Computed values

compound  symmetry  method  calculated bandgap [eV]
AlBN2  P3m1  PBE0@PBE  5.90